When V_Al + H near the interface of a-Al<sub>2</sub>O<sub>3</sub> on a-InGaZnO<sub>4</sub> (1.8 Å into the amorphous Al2O3 from interface 1) is calculated with r2SCAN meta-GGA (remark: one site in one model; a metastable level in HSE06; the glass itself may hold the carrier; the same calculation in HSE06 missed its lab check), the E<sub>t</sub> − E<sub>v</sub> (-1/-2), a-InGaZnO<sub>4</sub> is 0.30 eV.